First-principles data

r2SCAN+rVV10 predicts that Hg32Be7TcSe40 in P-4 has a density of 7.69 g/cm³, an energy above competing phases of 65 meV/atom, a cohesive energy of 2.39 eV/atom and a states at Fermi level of 0.02 per eV per atom.
r2SCAN gives hexagonal Er3Ni7B2 in #194 a density of 10.14 g/cm³, an energy above competing phases of -24 meV/atom and a states at Fermi level of 0.46 per eV per atom.